DFT results

Na2Mg2SbAs (Pmma), periodic 1/1 multilayer; PBEsol (remark: doubtful); harmonic average of the effective mass of holes over crystal directions: 0.250 mₑ
TiSnO4 (P-421m), 2 + 2 superlattice; PET-OMat-S (machine-learned potential); atomic volume: 11.7 Å³/atom